Calculated properties

- Rb$_{3}$K$_{11}$(Se$_{3}$)(PO$_{4}$)$_{4}$ (P1, #1), temperature: 300, doping: 20: scattering in proportion to the density of states in r2SCAN n-type Seebeck coefficient S (n = 10²⁰ cm⁻³, T = 300 K, scattering rate ∝ DOS) -245 μV K⁻¹, Seebeck coefficient at 300 K and a hole concentration of 10²⁰ cm⁻³ (scattering rate proportional to the DOS) 300 μV K⁻¹